DFT results

Calculations on 3R-NbS2 ([11-20], [0001] shear strain component = +3%) with r²SCAN+D3(BJ) yield a mean nearest-neighbour (NN) spacing of 2.469 angstrom, a min. Nb–1NN distance of 2.467 angstrom and a longest Nb bond length in the first coordination shell of 2.477 angstrom.
Calculations on BaTiPb2O6 [P4mm, No. 99] with PBEsol (remark: doubtful) yield an ε∞ (isotropic average) of 6.544 and a long-wavelength index of refraction (isotropic average) of 2.558.